crystal & space group & theory & number of electrons per f.u. not assigned to any atom \\
\hline
Y$_{6}$Ag$_{16}$Al$_{7}$ & Fm-3m & r²SCAN & 0.02 \\
Y5Al2As & I4/mcm & r²SCAN & 0.09 \\